When monoclinic Lu11Y5O24 (lutetium yttrium oxide) (space group C2, #5) is calculated with DFT-r2SCAN, the ratio of bulk to shear moduli (K/G) is 2.22, the v_l is 5.63 km s⁻¹, the transverse speed of sound is 2.99 km s⁻¹, the average speed of sound is 3.34 km s⁻¹, the Debye temperature is 411 K and the glass limit of κ_lat is 1.1 W/(m K).
We ran r2SCAN+rVV10 on tetragonal AlPTe4 (space group P-42c, #112) and found that its in-plane (ab) electron effective mass is 0.57 m_e and its electron effective mass along c is 0.41 m_e.
When trigonal KSO3Cl (space group P-3m1, #164) is calculated with DFT-r2SCAN, the formation energy relative to the convex hull is 5 meV atom⁻¹, the E_coh is 3.88 eV per atom and the density ρ is 2.12 g/cm³.
We ran r2SCAN+rVV10 on orthorhombic Mg2ZnBi2 intermetallic (space group Ibam, #72) and found that its electric field gradient V_zz at Mg is 0.44 ×10²¹ V/m², its EFG asymmetry (Mg) is 0.12, its modulus of the magnesium nuclear quadrupole coupling e²Qq/h is 2.14 MHz, its frequency of the uppermost Mg NQR line is 0.640 MHz, its electric field gradient V_zz at Zn is 0.98 ×10²¹ V/m² and its EFG asymmetry (Zn) is 0.25.
We ran r2SCAN+rVV10 on rhombohedral KIn2PuBr6 (potassium indium plutonium bromide) (space group R3, #146) and found that its calculated band-gap energy is 1.1 eV.
When hexagonal La3Rh2In4 intermetallic (space group P-6, #174) is calculated with DFT-r2SCAN, the stiffness matrix element C11 is 104 GPa, the stiffness matrix element C12 is 52.7 GPa, the stiffness matrix element C13 is 69.2 GPa, the stiffness matrix element C33 is 102 GPa and the stiffness matrix element C44 is 41.8 GPa.
We ran DFT-r2SCAN on tetragonal Y3Ni2Cu intermetallic (space group P4/mmm, #123) and found that its calculated band-gap energy is 0.0 eV.
When cubic Cd3MnS4 (cadmium manganese sulfide) (space group P-43m, #215) is calculated with r2SCAN+rVV10, the conduction-band density-of-states effective mass is 0.22 m_e, the 300 K effective density of conduction-band states N_C is 2.5e+18 per cm³, the gap to the next-higher conduction band in the same spin channel is 1.14 eV, the m_h* is 0.88 m_e, the valence-band density-of-states effective mass is 3.4 m_e and the effective density of states in the valence band at room temperature is 1.6e+20 per cm³.
We ran r2SCAN+rVV10 on Ba3AlAs3 (space group Pnma) and found that its electric field gradient V_zz at Al is -1.58 ×10²¹ V/m², its EFG asymmetry (Al) is 0.31, its modulus of the aluminum nuclear quadrupole coupling e²Qq/h is 5.60 MHz and its frequency of the uppermost Al NQR line is 1.65 MHz.
When tetragonal Li4Pd3 intermetallic (space group I4/mmm, #139) is calculated with DFT-r2SCAN, the Im ε_inter at ħω = 0.5 eV is 36, the Im ε_inter at ħω = 0.75 eV is 16, the Im ε_inter at ħω = 1 eV is 6.8, the Im ε_inter at ħω = 1.25 eV is 8.3, the Im ε_inter at ħω = 1.5 eV is 11 and the Im ε_inter at ħω = 2 eV is 9.1.
When Ni6ZnB3 (space group Cmc21) is calculated with DFT-r2SCAN, the real dielectric function ε_1(633 nm) is -3.3 and the imaginary part of the dielectric function at 633 nm is 19.
When orthorhombic SmPd2Ga intermetallic (space group Pnma, #62) is calculated with DFT-r2SCAN, the stiffness matrix element C44 is 34.9 GPa, the stiffness matrix element C55 is 47.2 GPa and the stiffness matrix element C66 is 39.2 GPa.